DFT results

| compound | space group | case | method | remark | result |
|---|---|---|---|---|---|
| K3Cl2I | P-6m2 | at 8 GPa | SevenNet-l3i5+D3(BJ) (machine-learned potential) | - | volume 27 Å³ per atom |
| Cd3S2Se | I-4m2 | - | PBEsol | - | Voigt–Reuss–Hill shear modulus 16.66 GPa; E_Hill 45.64 GPa; elastic stiffness c11 86.67 GPa; elastic stiffness c12 36.71 GPa; elastic stiffness c13 51.99 GPa |
| WMoCo6 | P-6m2 | - | PET-OMat-S (machine-learned potential) | - | volume 11 Å³ per atom |
| LaSc₂BiO₆ | R32, No. 155 | - | MACE-MPA-0 (machine-learned potential) | - | minimum optical phonon frequency ω_min at the Γ point (imaginary modes negative) -112.3 cm-1 |
| Co₇Ni | Pmm2, No. 25 | - | MEAM (force field) | - | bulk modulus K 202 GPa |
| GaAlAsSb | R3m, No. 160 | at a pressure of 1 GPa | PW91 | - | computed Eg (direct) 0.313 eV |
| RuMnO₄ | Pmmm, No. 47 | under biaxial strain of -3% in the (001) plane, other dimensions fixed | PBEsol | - | average nearest-neighbour interatomic distance 1.854 Å; shortest center-to-vertex distance in the Ru coordination polyhedron 1.876 Å; longest Ru bond length in the first coordination shell 1.919 Å |
| Mg₂CdZnO₄ | Pm, No. 6 | -1% (001) biaxial strain | PBEsol+D3 | - | computed VBM–CBM gap 1.2 eV |
| Zr2V3Pb4 | P63/mcm | - | PBE | - | maximum spin magnetic moment on a single atom 2.110 μ_B |
| Al₃PAs₂ | P3m1, No. 156 | - | GW (G0W0 from PBE) | - | computed VBM–CBM gap 2.0 eV |
| RuVO₄ | Cmmm, No. 65 | -1% (001) biaxial strain | SevenNet-0 (machine-learned potential) | doubtful: it relaxed to a cell whose proportions differ from the given one's by over 8% | volume 11 Å³ per atom |
| YInN₂ | C2/m, No. 12 | uniaxial [100] strain of -1% | PBEsol | - | volume 13 Å³ per atom |
| TaMoS₂Se₂ | P3m1, No. 156 | shear strain of +0.75% between the [11̄00] and [112̄0] directions | rev-vdW-DF2 | - | density of electronic states g(E) within roughly 0.2 eV on either side of the Fermi level 0.433 states/eV per atom; elastic strain energy 0.235 meV/atom; τ 0.486 GPa |
| HfZrGe₂O₈ | P2, No. 3 | - | PBEsol | - | effective mass of electrons 0.47 m₀ |
| sudburyite (PdSb) | - | at a pressure of 1 GPa | PBEsol | - | density of electronic states g(E) within roughly 0.2 eV on either side of the Fermi level 0.457 states/eV per atom; average Fermi velocity 7.588 10⁵ m/s; direction-averaged Drude plasma frequency 6.763 eV; ħω_p,ab 6.821 eV; bare c-axis plasma frequency ωp,c 6.647 eV; ρ × λ (directional average) 10.24 10⁻¹⁶ Ω m² |
| TcO2 | P42/mnm | - | MACE-MPA-0 (machine-learned potential) | - | total energy with respect to the P21/c structure 15.81 meV/atom |